First-principles data

We ran LDA on NbTlBa2O6 in I4/m, tetragonal (remark: without LO-TO splitting) and found that its highest zone-center phonon frequency is 780 cm⁻¹. When PbGe2SSeTe in I4mm, tetragonal (on the lattice of Sn2PbSSeTe) is calculated with PBEsol (remark: without LO-TO splitting), the highest zone-center phonon frequency is 244 cm⁻¹.